With PBEsol ΔSCF on HSE06 geometries, we obtain for a Si atom (bonded to 4 N at 1.70 to 1.75 Å; 2.8 Å from the defect's centre; 6.2 Å into the amorphous Si3N4 from the other interface) at interstitial Si (charge +2; 6.8 Å into the amorphous Si3N4 from the interface) in a stack of Si₃N₄ capped with SiO₂ (remark: atoms' shifts narrowly missed their lab check; one small model of the interface; includes a wider rearrangement of the stack; a bond of the stack has broken; the frozen core made Si's shifts 12% too large in test molecules; not converged with the cell's size) a core-level Si 2p binding-energy shift (relative to the mean line inside the amorphous Si3N4 without the defect) of 0.30 eV and an initial-state part of the Si 2p shift (relative to the mean line inside the amorphous Si3N4 without the defect) of 0.29 eV.

Calculations on a Si atom (bonded to 4 O at 1.56 to 1.79 Å; 3.5 Å from the defect's centre; 2.9 Å into the amorphous SiO2 from the interface) at an O vacancy (charge +2; 3.4 Å into the amorphous SiO2 from the interface) in a stack of m-HfO₂(001)/a-SiO₂ heterostructure with r2SCAN ΔSCF on HSE06 geometries (remark: atoms' shifts narrowly missed their lab check; one small model of the interface; atoms move off their sites; the frozen core made Si's shifts 12% too large in test molecules) yield a core-level Si 2p binding-energy shift (relative to the mean line inside the amorphous SiO2 without the defect) of 1.33 eV.

With r2SCAN ΔSCF on HSE06 geometries, we obtain for a Si atom (bonded to 1 H at 1.47 Å and 3 O at 1.63 to 1.65 Å; 1.6 Å from the defect's centre; 2.6 Å into the amorphous SiO2 from the interface) at an O dangling bond (backed by one Si) (charge +1; 4.2 Å into the amorphous SiO2 from the interface) in a stack of SiO₂/Si(111) stack (remark: atoms' shifts narrowly missed their lab check; one small model of the interface; atoms move off their sites; the defect has rebonded away from its first site; a final state kept from drawing electrons into an empty level; the frozen core made Si's shifts 12% too large in test molecules; not converged with the cell's size) a core-level Si 2p binding-energy shift (relative to the same atom without the defect) of 1.64 eV.

Calculations on a Si atom (bonded to 1 H at 1.51 Å, 3 O at 1.66 to 1.76 Å and 1 N at 1.92 Å; bonded to the added H; 2.0 Å into the amorphous SiO2 from the interface at the Si face (0001) of 4H-SiC) at interstitial H (charge -1; 3.1 Å into the amorphous SiO2 from the interface at the Si face (0001) of 4H-SiC) in a stack of nitrided SiO2 on the polar faces of 4H-SiC with PBEsol ΔSCF on HSE06 geometries (remark: atoms' shifts narrowly missed their lab check; one small model of the interface; the frozen core made Si's shifts 12% too large in test molecules; includes this model's interface dipole) yield a core-level Si 2p binding-energy shift (relative to the mean line inside the 4H-SiC without the defect) of 0.35 eV, an initial-state part of the Si 2p shift (relative to the mean line inside the 4H-SiC without the defect) of -0.51 eV and a final-state (screening) part of the Si 2p shift (relative to the mean line inside the 4H-SiC without the defect) of 0.86 eV.

Calculations on a Si atom (bonded to 2 Si at 2.33 to 2.36 Å and 2 Ge at 2.39 to 2.43 Å; 3.9 Å from the defect's centre; 4.9 Å into the Si0.5Ge0.5 from the interface) at a Si vacancy (charge -1; spin moment 1 μB; 7.7 Å into the Si0.5Ge0.5 from the interface) in a stack of pseudomorphic Si0.5Ge0.5 on Si(001) with HSE06 ΔSCF (remark: atoms' shifts narrowly missed their lab check; one small model of the interface; the mean of any spin-split line; the frozen core made Si's shifts 12% too large in test molecules) yield a core-level Si 2p binding-energy shift (relative to the mean line inside the Si0.5Ge0.5 without the defect) of -0.37 eV.

With r2SCAN ΔSCF, we obtain for silicon at the hafnium position complexed with tantalum at the hafnium position in m-hafnium oxide (charge -1, atom: Si with 3 O at 1.75 to 1.81 Å, part of the defect) (remark: such values missed their lab check; the frozen core may make Si's shifts 10 to 20% too large) a core-level Si 2p binding-energy shift (relative to Si on Hf's site at charge 0) of -3.26 eV, an initial-state part of the Si 2p shift (relative to Si on Hf's site at charge 0) of -2.77 eV and a final-state (screening) part of the Si 2p shift (relative to Si on Hf's site at charge 0) of -0.49 eV.

Calculations on a Si atom (bonded to 1 H at 1.48 Å, 2 Si at 2.35 Å and 1 Ge at 2.39 Å; bonded to the added H; 1.5 Å into the Si0.75Ge0.25 from the Si0.75Ge0.25/SiO2 interface at the channel's upper face) at a Si vacancy with added 2 H (charge 0; 2.5 Å into the Si0.75Ge0.25 from the Si0.75Ge0.25/SiO2 interface at the channel's upper face) in a stack of HfO2/SiO2 on Si0.75Ge0.25(001) strained to Si with r2SCAN ΔSCF on HSE06 geometries (remark: atoms' shifts narrowly missed their lab check; one small model of the interface; the alloy is an ordered stand-in; the frozen core made Si's shifts 12% too large in test molecules) yield a core-level Si 2p binding-energy shift (relative to the mean line inside the Si0.75Ge0.25 without the defect) of -0.20 eV.

Calculations on a Si atom (bonded to 4 O at 1.62 to 1.63 Å; 1.8 Å from the defect's centre; 4.2 Å into the amorphous Si4O5N2 from the interface) at an N vacancy (charge 0; spin moment 1 μB; 3.0 Å into the amorphous Si4O5N2 from the interface) in a stack of Si₄O₅N₂/Si(001) stack with PBEsol ΔSCF on HSE06 geometries (remark: atoms' shifts narrowly missed their lab check; one small model of the interface; the mean of any spin-split line; atoms move off their sites; the frozen core made Si's shifts 12% too large in test molecules; includes this model's interface dipole) yield a core-level Si 2p binding-energy shift (relative to the mean line inside the Si without the defect) of 3.29 eV.

Calculations on a Si atom (bonded to 1 O at 1.67 Å and 3 N at 1.69 to 1.71 Å; 1.6 Å from the defect's centre; 1.4 Å into the amorphous Si2N2O from the interface) at an N vacancy (charge +1; 0.7 Å into the amorphous Si2N2O from the interface) in a stack of Si₂N₂O/Si(001) stack with PBEsol ΔSCF on HSE06 geometries (remark: atoms' shifts narrowly missed their lab check; one small model of the interface; atoms move off their sites; the frozen core made Si's shifts 12% too large in test molecules; includes this model's interface dipole) yield a core-level Si 2p binding-energy shift (relative to the mean line inside the Si without the defect) of 2.42 eV, an initial-state part of the Si 2p shift (relative to the mean line inside the Si without the defect) of 1.08 eV and a final-state (screening) part of the Si 2p shift (relative to the mean line inside the Si without the defect) of 1.34 eV.

With r2SCAN ΔSCF on HSE06 geometries, we obtain for a Si atom (bonded to 3 Si at 2.32 to 2.36 Å and 1 Ge at 2.41 Å; 3.8 Å from the defect's centre; 7.7 Å into the Si0.75Ge0.25 from the interface) at a Ge vacancy (charge -2; 7.7 Å into the Si0.75Ge0.25 from the interface) in a stack of SiO2 on Si0.75Ge0.25(001) strained to Si (remark: atoms' shifts narrowly missed their lab check; one small model of the interface; the alloy is an ordered stand-in; the frozen core made Si's shifts 12% too large in test molecules) a core-level Si 2p binding-energy shift (relative to the same atom without the defect) of -0.77 eV.

With r2SCAN ΔSCF on HSE06 geometries, we obtain for a Si atom (bonded to 3 O at 1.63 to 1.64 Å and 1 Si at 2.37 Å; 1.4 Å from the defect's centre; 2.6 Å into the amorphous SiO2 from the interface at the Ga face (0001) of GaN) at an O vacancy (charge 0; 2.5 Å into the amorphous SiO2 from the interface at the Ga face (0001) of GaN) in a stack of polar-oriented GaN with SiO₂ overlayers (remark: atoms' shifts narrowly missed their lab check; one small model of the interface; the frozen core made Si's shifts 12% too large in test molecules) a core-level Si 2p binding-energy shift (relative to the mean line inside the amorphous SiO2 without the defect) of -1.23 eV.

With HSE06 ΔSCF on r2SCAN geometries, we obtain for Ca on Si's site in 4H-SiC (P63mc) (4H polytype, charge -2, on the Si site with 4 C at 1.88 to 1.89 Å, atom: Si with 4 C at 1.79 to 1.93 Å, 3.1 Å from the defect) (remark: such values missed their lab check; the frozen core may make Si's shifts 10 to 20% too large) a core-level Si 2p binding-energy shift (relative to the same site in the perfect crystal) of -1.02 eV and a core-level Si 2p binding-energy shift (relative to the mean over Si's sites in the perfect crystal) of -1.00 eV.

With HSE06 ΔSCF on HSE06+D3(BJ) geometries, we obtain for a Si atom (bonded to 4 O at 1.55 to 1.66 Å; 1.6 Å from the defect's centre; 2.4 Å into the amorphous SiO2 from the interface) at an O dangling bond (backed by one Si) (charge -1; 1.5 Å into the amorphous SiO2 from the interface) in a stack of amorphous SiO2 on monolayer MoS2 (remark: atoms' shifts narrowly missed their lab check; one small model of the interface; the frozen core made Si's shifts 12% too large in test molecules) a core-level Si 2p binding-energy shift (relative to the mean line inside the amorphous SiO2 without the defect) of -2.24 eV.

With PBEsol ΔSCF on HSE06 geometries, we obtain for a Si atom (bonded to 4 N at 1.65 to 1.86 Å; 3.3 Å from the defect's centre; 5.1 Å into the amorphous Si3N4 from the interface at the metal face (0001) of Al0.25Ga0.75N) at interstitial H (charge +1; 4.7 Å into the amorphous Si3N4 from the interface at the N face (000-1) of Al0.25Ga0.75N) in a stack of polar-oriented Al₀.₂₅Ga₀.₇₅N with Si₃N₄ overlayers (remark: atoms' shifts narrowly missed their lab check; one small model of the interface; the frozen core made Si's shifts 12% too large in test molecules) a core-level Si 2p binding-energy shift (relative to the same atom without the defect) of 0.36 eV, an initial-state part of the Si 2p shift (relative to the same atom without the defect) of 0.37 eV and a final-state (screening) part of the Si 2p shift (relative to the same atom without the defect) of -0.01 eV.

With PBEsol ΔSCF on HSE06 geometries, we obtain for a Si atom (bonded to 4 O at 1.61 to 1.64 Å; 6.1 Å from the defect's centre; 1.1 Å into the amorphous SiO2 from the interface) at an O vacancy with added H (charge +3; 0.6 Å into the amorphous InGaZnO4 from the interface) in a stack of amorphous SiO2 on amorphous InGaZnO4 (model 2) (remark: atoms' shifts narrowly missed their lab check; one small model of the interface; includes a wider rearrangement of the stack; atoms move off their sites; the passivant doesn't stay bonded at the defect; the frozen core made Si's shifts 12% too large in test molecules) a core-level Si 2p binding-energy shift (relative to the same atom without the defect) of 0.82 eV, an initial-state part of the Si 2p shift (relative to the same atom without the defect) of 0.66 eV and a final-state (screening) part of the Si 2p shift (relative to the same atom without the defect) of 0.16 eV.

Calculations on a Si atom (bonded to 1 H at 1.47 Å and 3 O at 1.62 to 1.63 Å; bonded to the added H; 2.6 Å into the amorphous SiO2 from the interface) at interstitial H (charge -1; 3.8 Å into the amorphous SiO2 from the interface) in a stack of a-Al₂O₃/a-SiO₂ stack with HSE06 ΔSCF (remark: atoms' shifts narrowly missed their lab check; one small model of the interface; atoms move off their sites; the frozen core made Si's shifts 12% too large in test molecules) yield a core-level Si 2p binding-energy shift (relative to the mean line inside the amorphous SiO2 without the defect) of -1.30 eV.